DFT results

r²SCAN predicts that La₂N₆SrTa₂ (I4/mmm) has a formation enthalpy of -1.53 eV per atom.

the RPA on the volume (on r2SCAN's orbitals) predicts that Ni₆Th₅ (Cmmm) has a RPA equilibrium volume of 21.01 Å^3/atom.

r²SCAN gives C15b HfNi₅ a first-stage gravimetric S uptake capacity of 13.6 %.

r²SCAN gives AgRhS₂ (P2₁/m) a ρ of 5.90 g cm⁻³, an energy relative to competing phases of -28 meV per atom and a cohesive energy Ec of 4.02 eV per atom.